Ba2PCl (R-3m) by r2SCAN+rVV10 -> electron band mass 0.48 m₀
PdAu3Ga2 (C2/m) by r²SCAN -> abs. cross section per particle volume (small sphere in water, 400–700 nm) 19 μm²/μm³, abs. cross section per particle volume (small sphere in water, 700–1350 nm) 3.3 μm²/μm³
Ba2SrCa3Te6 (C2/m) by r2SCAN+rVV10 -> volume per atom 36.4 Å³ per atom
KBaPO4 (Pnma) by r²SCAN -> electron DOS effective mass 0.49 m₀, effective conduction band density of states (300 K) 8.6e+18 cm⁻³, splitting between the lowest and second-lowest conduction bands 0.87 eV, hole effective mass m_p* 5.5 m₀, hole density-of-states effective mass 9.5 m₀, effective density of states in the valence band at room temperature 7.3e+20 cm⁻³